Simulation summary

When LiSrAs (P63/mmc) is calculated with PET-OMat-S (machine-learned potential), the formation energy from the elements is -1.02 eV atom⁻¹.

We ran r2SCAN+D3(BJ) on LaCuO2 (R-3m) and found that its harmonic average of the effective mass of holes over crystal directions is 1.395 m₀.